When the band of the skeletal bend at Zr bonded to Cl and six O (mixed with the Hf-O stretch of O bonded to Hf and two Zr; bend of OH bonded to Hf and Zr; one mode per cell) at the reacting site after the step O-H* + HfCl4 → O-HfCl3* + HCl on OH-terminated monoclinic ZrO₂(-111) (4.5 bridging OH nm⁻²) (1.3 nm² cell) is calculated with PBEsol (remark: not checked against measurements; the product may have lower forms), the infrared intensity (per cell, field normal to the surface) is 100 km/mol. When an O atom (neighbours Zn at 1.97 Å (which has 3 O), In at 2.12 Å (5 O), In at 2.23 Å (5 O), In at 2.27 Å (6 O); 2.7 Å from the defect) at an O vacancy (charge +2; the missing O was bonded to 2 In and 2 Zn; nearest metals Zn at 2.3 Å, In at 2.5 Å, In at 2.7 Å, Zn at 3.1 Å and Zn at 3.2 Å) in amorphous indium zinc oxide with an atomic In:Zn ratio of 1:1 (1 eV broadening, energy scale calibrated to ZnO's measured peak) is calculated with LAK with a full core hole on r2SCAN geometries (remark: such values missed their lab check; a learned potential made the glass), the onset of the O K-edge absorption (where the cross-section reaches 0.25 Mb) is 531.40 eV, the centroid of the O K-edge absorption (over 528 to 548 eV) is 538.19 eV, the peak energy of the O K-edge absorption (1st of 2 peaks) is 533.3 eV and the peak energy of the O K-edge absorption (2nd of 2 peaks) is 538.4 eV. We ran HSE06-D3(BJ)//r2SCAN+rVV10 on the reaction [C4H12NSi]* + MoCl5 → Cl* + [C4H12NSi]MoCl4* at a full inhibitor layer of (dimethylamino)trimethylsilane (bound by SiMe3(NMe2) → SiC4H12N* + CH3*; 0.9 per nm²) on bare amorphous Al₂O₃ surface (1.11 nm² cell) (remark: not checked against measurements; in the adsorbed product the ligand only bridges to the surface; one patch of a glass that a learned potential made) and found that its reaction energy (from the separated reactants to the adsorbed products) is -0.30 eV. We ran LC-ωPBE-D3(BJ)/SMD//B3LYP-D4 with no outer waters on the aqueous conversion of [Hf(C2H5O7P2)(OH)(H2O)3] (pentagonal bipyramidal, singlet, ligand bound by 3 phosphoryl O, protonated at alcohol O and phosphoryl O) to [Hf(C2H6O7P2)(OH)2(H2O)] (octahedral, singlet, ligand bound by 1 alcohol OH and 2 phosphoryl O, protonated at coordinated alcohol O and phosphoryl O ×2) (balanced by liquid water; ligand, in any protonation state: 1-hydroxyethane-1,1-diphosphonate) (remark: not checked against measurements) and found that its standard Gibbs energy change at 25 °C is -3.2 kJ/mol. We ran ωB97M-V//PBE0-D3(BJ) in PySCF on the gas-phase reaction SnH3(NEt2) → SnH2 + HNEt2 (remark: not checked against measurements) and found that its reaction enthalpy at 298 K is 58.6 kJ/mol. We ran rev-vdW-DF2 on the reaction Al(CH3)3Cl* → Al(CH3)2Cl* + CH3* on Al-terminated Al3Ti(110) (remark: this method puts whole depositions too far uphill; an adsorbate has partly split) and found that its reaction energy (each species adsorbed separately) is -0.29 eV. When an extra Mn atom in amorphous SiO2 (charge 0, mean over cells) is calculated with DD-PBE0 on r2SCAN geometries (remark: not checked against measurements; a learned potential made the glass; charge or spin leaves the guest in some cells), the barrier to migrate 10 Å from its lowest site is 2.21 eV. When Co(C₂O₄)(OH)(H₂O)₃⁻ (aq) (octahedral, quartet, ligand bound by 2 carboxyl O; ligand, in any protonation state: oxalate) is calculated with B3LYP-D4/C-PCM with no outer waters, the shortest bond length from Co to the ligand's carboxyl O is 2.103 Å, the longest bond length from Co to the ligand's carboxyl O is 2.121 Å, the bond length from Co to hydroxide is 1.955 Å, the shortest bond length from Co to water is 2.202 Å and the longest bond length from Co to water is 2.227 Å. We ran transition-state theory on optB88-vdW//r2SCAN+rVV10 on tetrakis(dimethylamido)hafnium adsorbed on (2×1)-O/Mo(110) with 1/2 ML of O at 3-fold sites (1.12 nm² cell) (remark: not checked against measurements; the adsorbed molecule has a nearly broken bond) and found that its Arrhenius activation energy of molecular desorption (250 °C) is 2.90 eV, its log10 of the rate constant of molecular desorption in s⁻¹ (150 °C) is -10.7, its log10 of the rate constant of molecular desorption in s⁻¹ (250 °C) is -4.0, its log10 of the rate constant of molecular desorption in s⁻¹ (350 °C) is 0.4 and its log10 of the rate constant of molecular desorption in s⁻¹ (450 °C) is 3.6. We ran ωB97M-V//ωB97X-D3(BJ) on the gas-phase reaction Al(CH₃)₃ + HCOOH → Al(HCOO)(CH₃)₂ + CH₄ and found that its Eckart tunneling factor at the highest transition state (100 °C) is 1, its Eckart tunneling factor at the highest transition state (200 °C) is 1, its Eckart tunneling factor at the highest transition state (300 °C) is 1 and its Eckart tunneling factor at the highest transition state (400 °C) is 1. We ran r²SCAN on C11b MoSi₂ with As substituted on Si sites at the (114)[1-10] symmetric tilt grain boundary (most stable site, one solute atom per 0.81 nm²) and found that its shortest As-Mo distance from the solute is 2.51 Å, its shortest As-Si distance from the solute is 2.74 Å, its Bader charge of the As solute is -0.55 e and its Voronoi volume of the As solute is 14.9 Å³. We ran LAK on r2SCAN geometries on La-doped InGaZnO₄ (R3m, 25% of Zn sites substituted, 3.1×10²¹ cm⁻³) (crystal with Ga and Zn in separate layers, periodic array of neutral dopants, at the undoped r2SCAN lattice, no spin-orbit coupling) (remark: not checked against measurements) and found that its Fermi level above the conduction band edge (undoped host with as many electrons in rigid bands) is 1.952 eV and its density of states at the Fermi level (undoped host with as many electrons in rigid bands) is 3.4e+21 per eV per cm³. We ran PBE0-D3(BJ)//ωB97X-D3(BJ) on the gas-phase dissociative ionization e⁻ + FeCpCl(CO)2 → FeCp(CO)2⁺ + Cl + 2 e⁻ (remark: not checked against measurements) and found that its thermochemical threshold energy at 0 K is 9.87 eV. When the gas-phase silylation reaction Ni(CH₂CHCH₂)₂ + SiH₄ → Ni(CH₂CHCH₂)(SiH₃) + CH₃CHCH₂ is calculated with PW6B95-D3(BJ)//ωB97X-D3(BJ) (remark: not checked against measurements; the saddle lies below the separated products), the activation enthalpy at 298 K (from separated reactants, singlet path) is 68.7 kJ/mol. When the band of the rock of SiH2 bonded to Si (mixed with the wag of SiH2 bonded to Si; one mode per cell) at the reacting site after the step Si2H6(g) → Si2H5* + H* (at the two atoms of one dimer (bare Si and bare Si)) on clean Si(001)-2×1 (2.4 nm² cell) is calculated with r2SCAN+rVV10 (remark: not checked against measurements; this method's intensities are noisy on Si and Ge, and weak ones by twofold or more; the product may have lower forms), the infrared intensity (per cell, field normal to the surface) is 15 km/mol. When H2 adsorbed on wurtzite CoO(0001) with 5.7 bridging OH per nm² (a model of cobalt's native oxide) (1.40 nm² cell) is calculated with transition-state theory on r2SCAN+rVV10 (remark: not checked against measurements), the Arrhenius activation energy of molecular desorption (250 °C) is 0.02 eV, the log10 of the prefactor of molecular desorption in s⁻¹ (250 °C) is 13.0, the log10 of the rate constant of molecular desorption in s⁻¹ (150 °C) is 12.8, the log10 of the rate constant of molecular desorption in s⁻¹ (250 °C) is 12.9, the log10 of the rate constant of molecular desorption in s⁻¹ (350 °C) is 12.9 and the log10 of the rate constant of molecular desorption in s⁻¹ (450 °C) is 12.9. We ran r2SCAN+rVV10 on the etch step (*CH2)(*O)2SiF + H(g) → (*O)2SiF• + *CH3 (H• breaking the Si-C back bond, from the C side; CH2 in place of one of the site's O neighbours) on α-cristobalite SiO₂(101) with 4.9 Q3 silanols per nm² (1.63 nm² cell) and found that its C-H distance at the transition state (a bond that the reaction forms) is 1.41 Å, its Si-C distance at the transition state (a bond that the reaction breaks) is 2.16 Å and its lower bound on the transition state's imaginary frequency is 1062 cm-1. We ran ωB97M-V//ωB97X-D3(BJ) on the gas-phase dissociative ionization e⁻ + CH2FCl → CH2F + Cl⁺ + 2 e⁻ and found that its thermochemical threshold energy at 0 K is 16.61 eV. We ran B2GP-PLYP-D3(BJ)//ωB97X-D3(BJ) on the gas-phase dissociation GaMePh → GaPh + CH3 (remark: not checked against measurements) and found that its bond dissociation energy at 0 K is 1.36 eV. When a two-atom system of uncharged Ca and Sr in free space (lowest electronic state found, classical scattering by the repulsive part of the potential, by centre-of-mass energy) is calculated with scalar-relativistic CCSD(T) (remark: not checked against measurements), the momentum-transfer cross section (at 100 eV) is 4.52 Å², the momentum-transfer cross section (at 300 eV) is 2.59 Å² and the momentum-transfer cross section (at 1000 eV) is 1.26 Å². We ran rev-vdW-DF2 on interstitial oxygen just below the aluminum-terminated (001) surface of θ-phase CuAl₂ (the most weakly bound atom of an adsorbed layer of 5.5 O atoms/nm² (4 per cell), with the others left on the surface, most stable site up to 2.15 Å deep) and found that its vibrational frequency of O in the fixed host (lowest of three modes) is 339 cm⁻¹, its vibrational frequency of O in the fixed host (middle of three modes) is 422 cm⁻¹ and its vibrational frequency of O in the fixed host (highest of three modes) is 574 cm⁻¹. When the band of the O-H stretch of OH bonded to two Hf (one mode per cell) at the reacting site after the step OH* + CF3COOH → O2CCF3* + H2O on hydroxylated m-HfO₂(-111) surface (OH coverage: 2.3 nm⁻² terminal, 2.3 nm⁻² bridging) (1.3 nm² cell) is calculated with rev-vdW-DF2 (remark: such values missed their lab check in r2SCAN+rVV10; the product may have lower forms), the harmonic wavenumber is 3672 cm-1. When AlCl₃ on the bare (10-10) surface of wurtzite ZnO (coverage 0.75 per nm², intact) is calculated with r2SCAN+rVV10 (remark: not checked against measurements), the adsorption energy (against half a free Al2Cl6 molecule) is -3.03 eV. We ran DD-PBE0 on r2SCAN geometries on yttrium interstitial in amorphous Si₄O₅N₂ (charge +1, Fermi level at mid-gap, mean over cells' lowest sites) (remark: not checked against measurements; a learned potential made the glass) and found that its solution energy (against a free Y atom) is -6.16 eV.